DFT results

At the r²SCAN on HSE06 geometries level, C on O's site next to Si on Hf's site in HfO2 (space group Pca21) (charge +1, spin 1/2, on the O site with 4 Hf at a mean 2.18 Å, about C1 symmetry, nucleus: O with 3 Hf at 2.02 to 2.14 Å, 3.14 Å from the atom with the most spin) (remark: the electron may be partly the host's own; in a test radical the isotropic part was over 25% off the all-electron value) shows an a$_{iso}$(¹⁷O) of -8.94 MHz and a ¹⁷O dipolar hyperfine coupling T (A∥ = a$_{iso}$ + 2T) of -3.40 MHz. According to HSE06 hybrid DFT, a niobium substitutional on zirconium adjacent to interstitial fluorine (Nb$_{\mathrm{Zr}}$–F$_{\mathrm{i}}$) in monoclinic zirconium(IV) oxide (space group P2$_1$/c) (charge -1, spin 1/2, about C1 symmetry, nucleus: O with 3 Zr at 2.16 to 2.24 Å and 1 Nb at 2.24 Å, 2.24 Å from the atom with the most spin) has an a$_{iso}$(¹⁷O) of -2.76 MHz, a ¹⁷O dipolar hyperfine coupling T (A∥ = a$_{iso}$ + 2T) of -3.12 MHz, an e²qQ/h for ¹⁷O of 0.43 MHz, an EFG asymmetry parameter η of 0.28, a ∫(ρ↑ − ρ↓) dV over the atom's Voronoi cell of 0.024 electrons and a PAW-sphere p spin population of the atom of 0.007 electrons.